trigonal Al<sub>4</sub>Ga<sub>3</sub>InN<sub>8</sub> (P3m1, #156) / GGA-PBEsol / electron band mass 0.28 m_e